Simulation summary

compound, symmetry, system, theory, remark, electron affinity [eV]
K1 S2 Y1, R-3m, "(11-20) facet, 6.1 Å film", DFT (PBEsol), -, 2.53
Br1 I1 Pb1, P3m1, "two-dimensional (2D) nanosheet, 2 layers", HSE06@PBE, doubtful, 3.60